Simulation summary

| compound | space group | functional | calculated band gap [eV] |
|---|---|---|---|
| Al2Co5Zr | R-3m | r²SCAN+rVV10 | 0.00 |